Calculated properties

Crystal	Space group	System	Theory	Result
cubic Hf₃InN₄	Pm-3m	neutral hafnium monovacancy, supercell of 32 atoms	r2SCAN	average DOS within approximately ±0.4 eV of the Fermi level 0.161 states/eV per atom
rhombohedral nickel carbide	-	-	PBE	average DOS within approximately ±0.4 eV of the Fermi level 0.588 states/eV per atom
trigonal Ti₃Mo₃C₂N₄	P3m1	oxygen replacing nitrogen (site 1 of 4), O doping level: 25%	r2SCAN+rVV10	average DOS within approximately ±0.4 eV of the Fermi level 0.490 states/eV per atom
rock-salt YP	Fm-3m	Zr substituting for Y, 25% Zr	LDA	average DOS within approximately ±0.4 eV of the Fermi level 0.221 states/eV per atom
monoclinic PdNi₃Ge₂Si₂	Pm	neutral palladium monovacancy, supercell of 32 atoms	PBEsol	average DOS within approximately ±0.4 eV of the Fermi level 0.314 states/eV per atom
rhombohedral ZrTiNO	R3m	neutral antisite titanium on the zirconium sublattice, supercell of 28 atoms	LAK	average DOS within approximately ±0.4 eV of the Fermi level 0.404 states/eV per atom
monoclinic ordered Hf₀.₂₅Zr₀.₅Ti₀.₂₅Si	Pm	tantalum replacing zirconium (site 1 of 2), Ta doping level: 12.5%	PBEsol	average DOS within approximately ±0.4 eV of the Fermi level 0.335 states/eV per atom
BaPbNb2O6	P4/mmm	-	PBE	average DOS within approximately ±0.4 eV of the Fermi level 0.301 states/eV per atom
rhombohedral TaCu	R-3m	-	PBE	average DOS within approximately ±0.4 eV of the Fermi level 0.749 states/eV per atom
orthorhombic ordered Ta₀.₂₅Nb₀.₇₅O₂	Cmmm	chlorine replacing oxygen (site 2 of 3), sublattice concentration 1/16	PBE	average DOS within approximately ±0.4 eV of the Fermi level 0.356 states/eV per atom
KNi2Se2	I4/mmm	Na substituting for K, 1 in 5	PBEsol	average DOS within approximately ±0.4 eV of the Fermi level 1.027 states/eV per atom
hcp cobalt	-	gold at a substitutional site, Au doping level: 4.17%	PBEsol	average DOS within approximately ±0.4 eV of the Fermi level 0.964 states/eV per atom; spin polarisation near the Fermi level -51.93 %; total spin magnetic moment of the cell 36.41 μB; maximum local spin moment 1.601 μB
cubic silicon diarsenide	-	selenium replacing arsenic, sublattice concentration 1/16	rev-vdW-DF2	average DOS within approximately ±0.4 eV of the Fermi level 0.213 states/eV per atom
hexagonal Li₄Sr	P6₃/mmc	neutral strontium monovacancy, supercell of 30 atoms	vdW-DF	average DOS within approximately ±0.4 eV of the Fermi level 0.604 states/eV per atom
TaNb2MoAl12	Pmmm	Ge substituting for Al (site 6 of 6), 8.33% Ge	PBEsol	average DOS within approximately ±0.4 eV of the Fermi level 0.403 states/eV per atom
trigonal Ga₃AsSb₂	P3m1	germanium replacing antimony (site 1 of 2), biaxially strained by +3% in the (0001) plane ({111} in cubic notation), substituted fraction 1/8	r2SCAN	average DOS within approximately ±0.4 eV of the Fermi level 0.144 states/eV per atom